Calculated properties

[GFN1-xTB (tight binding)] 39R-silicon carbide, +4.5% biaxial strain in the (0001) plane: hole mass (harmonic mean over directions) = 0.774 m_e [expt.: unstrained SiC (alpha, wurtzite, P63mc): hole mass = 1 m_e (300 K)]
[PBEsol] GaSc2BN4 (space group P3m1, no. 156), on the lattice of GaAl2BN4: hole mass (harmonic mean over directions) = 0.865 m_e
[r²SCAN] Na2AgSbBr6 (space group Fm-3m, no. 225): hole mass (harmonic mean over directions) = 0.319 m_e
[optB88-vdW] WMoS4 (space group Pmma): hole mass (harmonic mean over directions) = 0.749 m_e
[revPBE+D3] NaInO2 (space group R-3m), +1.6% biaxial strain in the (0001) plane (remark: doubtful): hole mass (harmonic mean over directions) = 1.911 m_e
[WC] LiBeBi (space group P4/nmm): hole mass (harmonic mean over directions) = 0.145 m_e
[PBE] CaHfO2 (space group R3m, no. 160): hole mass (harmonic mean over directions) = 1.294 m_e
[LDA] InGa3P3As (space group Cm, no. 8), -3% biaxial strain in the (001) plane, other dimensions held: hole mass (harmonic mean over directions) = 0.164 m_e